DFT results

formula  symmetry  system  functional  computed energy gap [eV]
TiAg3  Pm-3m  -  DFT (PBEsol)  0.0
NbRuCoAl  P4mm  -2.4% biaxial strain in the (001) plane  DFT (PBEsol)  0.0
Y$_3$GeN$_3$O$_2$  Fmm2, orthorhombic  -  HSE06@PBE  3.6
HfMoN$_2$  P$\bar{6}$m2, hexagonal  -  HSE03  0.0
Y2HfTiO7  Cm  -1% biaxial strain in the (010) plane  LDA+U  4.3
CaH$_4$ZnO$_4$  -  atomically thin sheet, +1% biaxial strain in its plane  HSE06@PBE  4.7
ordered Hf$_{0.75}$Zr$_{0.25}$O$_2$  P1, triclinic  P1 order with 41% unlike pairs  DFT (r2SCAN)  4.3
ordered AlP$_{0.2}$As$_{0.8}$  I$\bar{4}$, tetragonal  -  HSE06@PBE  2.1